First-principles data

A neutral Cu-on-Ge antisite defect in CaCu₂GaGe (Imm2) (25-atom cell, from the pure elements) was studied in DFT (r2SCAN), where its formation energy E_f equals 1.1 eV. Within DFT (PBEsol), a neutral Fe-on-Ni antisite defect (next to 4 Fe and 8 Pt) in Fe₂Pt₄Ni₃ (C2/m) (36-atom cell, from the pure elements) is found to have a formation energy E_f of 0.0 eV. Within r2SCAN-L, a neutral Al-on-Sb antisite defect (next to 1 Al and 3 In) in InAl₅P₄Sb₂ (P3m1) (48-atom cell, from the pure elements) (remark: doubtful: it includes the strain energy of another functional's geometry) is found to have a formation energy E_f of 0.3 eV. Within hybrid DFT (HSE06), a neutral Te vacancy (site 3 of 3) in Zn₆S₂SeTe₃ (Cm) (36-atom cell, from the pure elements) is found to have a formation energy E_f of 2.9 eV.